First-principles data

formula  symmetry  theory  volume per atom [A^3/atom]
SrMgTl2  Fm-3m  PBEsol  27